Task: estimate the r2SCAN+rVV10 result for one Re atom on free-standing monolayer 1T-HfS2 with one S vacancy in the upper face (where it lands from above) (remark: this method missed its lab check).
Answer: h above the central plane of the sheet 1.65 Å

Q: What does r2SCAN+rVV10 give for Re adatom on a free-standing 1H-WSe₂ monolayer containing a single top-layer Se vacancy (landing site for approach from below) (remark: this method missed its lab check)?
A: The h above the central plane of the sheet is -1.48 Å.

Q: What does r2SCAN+rVV10 give for one Sr atom on a free-standing octahedral (1T) HfSe₂ monolayer missing one Se atom from its upper face (at the transition state for crossing the sheet)?
A: The h above the central plane of the sheet is -1.56 Å, the Bader effective charge of Sr, positive for electron loss is 1.51 e, the shortest Sr-Se distance is 2.80 Å and the sheet distortion energy (E_dist) is 4.51 eV.